DFT results

Mg solute occupying a host-atom site in the Σ5 (310)/[001] symmetric tilt GB of fcc Cu (uniaxial tensile strain along the GB normal at 0 K with fixed transverse dimensions, one magnesium atom per 0.20 nm² of GB, bicrystal of 40 sites, 3.6 Å wide at its narrowest, 12 Å between GBs, strain measured from the undoped bicrystal's length) was studied in r²SCAN (remark: not fully relaxed), where its maximum void radius under 27% tensile strain, atomic radii not subtracted equals 3.3 Å and its largest lateral slip between neighbouring atoms at 27% strain equals 3.2 Å.